{"compound": "tetragonal BiSi2NbO8", "space_group": "No. 119", "method": "MACE-MPA-0 (machine-learned potential)", "lowest zone-centre optic mode frequency (negative when imaginary) [cm-1]": 115.4}
{"compound": "trigonal ZrSeTe", "space_group": "No. 156", "system": "nanosheet, 4 monolayers", "method": "PBE+D3(BJ)", "mean NN distance [angstrom]": 2.752, "thickness excluding van der Waals radii [angstrom]": 22.48, "average interlayer distance d [angstrom]": 6.352}